Calculated properties

gas-phase dissociation InH(NEtMe) → InH + NEtMe by B2GP-PLYP-D3(BJ)//ωB97X-D3(BJ) (remark: not checked against measurements) => BDE at 0 K 1.12 eV
gas-phase dissociation TaF5(PMe3) → TaF4(PMe3) + F by PBE0-D3(BJ)//ωB97X-D3(BJ) (remark: not checked against measurements) => BDE at 0 K 6.09 eV
the gas-phase dissociation Ga(CF3) → Ga + CF3 by CCSD(T)//ωB97X-D3(BJ) (remark: not checked against measurements) => BDE at 0 K 2.80 eV
gas-phase dissociation dmamp → (CH3)2NCH2C(CH3)2 + O, parent molecule: 1-dimethylamino-2-methyl-2-propoxyl radical by PBE0-D3(BJ)//ωB97X-D3(BJ) (remark: not checked against measurements) => BDE at 0 K 3.92 eV
the gas-phase dissociation HfCl2(OiPr) → HfCl2 + OiPr by PBE0-D3(BJ)//ωB97X-D3(BJ) (remark: not checked against measurements) => BDE at 0 K 5.29 eV
PCl₃ + O channel of gas-phase POCl₃ dissociation by CCSD(T)//ωB97X-D3(BJ) (remark: not checked against measurements) => BDE at 0 K 5.25 eV
InBr + I channel of gas-phase InBrI dissociation by r²SCAN-D4//ωB97X-D3(BJ) (remark: not checked against measurements) => BDE at 0 K 1.09 eV
removal of NH₃ from gaseous GeH₂(NH₃) to leave GeH₂ by r²SCAN-D4//ωB97X-D3(BJ) (remark: not checked against measurements) => BDE at 0 K 1.02 eV
gas-phase dissociation InMe(NHtBu) → In(NHtBu) + CH3 by B2GP-PLYP-D3(BJ)//ωB97X-D3(BJ) (remark: not checked against measurements) => BDE at 0 K 0.67 eV
gas-phase dissociation Hnacnac → nacnac + H, parent molecule: N,N'-dimethyl-2,4-pentanediimine (enamine), nacnac: the neutral radical of the N,N'-dimethyl-2,4-pentanediiminato ligand by PBE0-D3(BJ)//ωB97X-D3(BJ) (remark: not checked against measurements) => BDE at 0 K 3.81 eV
gas-phase dissociation Si(O)HMe → SiHMe + O by PBE0-D3(BJ)//ωB97X-D3(BJ) (remark: not checked against measurements) => BDE at 0 K 6.35 eV
gas-phase dissociation Te(iPr)F → Te(iPr) + F by CCSD(T)//ωB97X-D3(BJ) (remark: not checked against measurements; a structure keeps a stray imaginary mode) => BDE at 0 K 3.61 eV
removal of OH from gaseous Y(OH)₂ to leave Y(OH) by r²SCAN-D4//ωB97X-D3(BJ) (remark: not checked against measurements) => BDE at 0 K 5.26 eV
the gas-phase dissociation NiCpF → NiCp + F by r²SCAN-D4//ωB97X-D3(BJ) (remark: not checked against measurements) => BDE at 0 K 5.53 eV
C₂HF₃ + F channel of gas-phase CF₃CHF dissociation, parent molecule: 1,2,2,2-tetrafluoroethyl radical by PBE0-D3(BJ)//ωB97X-D3(BJ) (remark: not checked against measurements) => BDE at 0 K 2.94 eV
gas-phase dissociation Ir(EtCp)(CO) → Ir(EtCp) + CO by ωB97M-V//ωB97X-D3(BJ) (remark: not checked against measurements; far from the other functionals; a ground state's spin is unsure) => BDE at 0 K 2.79 eV